compound, space group, case, theory, remark, result
InHg2CuS4, "Pmn21, No. 31", "point defect Ge_In, site fraction 1/4", MS-PBEl, doubtful: it includes the strain energy of another functional's geometry, ΔE_sub 1.54 eV
OsRb2F6, "P-3m1, No. 164", "point defect Cu_i^{0}, 27-atom supercell, elemental reference states", PET-OMat-S (machine-learned potential), -, defect formation enthalpy ΔHf 2.25 eV
ZnCr4C2P, "P-6m2, No. 187", -, DFT-HSE06, doubtful: it includes the strain energy of another functional's geometry, formation energy 0.41 eV per atom
Zn4Ba3Ge2, "C2/m, No. 12", "(110) surface plane, film 8.2 angstroms in thickness", HISS, -, DOS near EF (about ±0.2 eV) 0.466 states/eV per atom
LaCuZnGa2, I-4m2, "Ni substituting for Cu, 1 in 5", PBEsol+DMFT, -, maximum PM-phase persistent d-shell moment 0.081 μ_B; largest instantaneous d-shell magnetic moment 0.999 μ_B
GaS2, "P-1, No. 2", "2D sheet, 2L", HSE06+D3, -, calculated band gap 2.24 eV
Mg2Ni3Si, R-3m, "neutral Ni-on-Si antisite, 24-atom cell", r2SCAN+rVV10, -, DOS near EF (about ±0.4 eV) 0.590 states/eV per atom
Ni3Ba, "R-3m, No. 166", "(11-20) surface plane, film 10.2 angstroms in thickness", DFT (LDA), doubtful: it includes the strain energy of another functional's geometry, E_surf 1.43 J m-2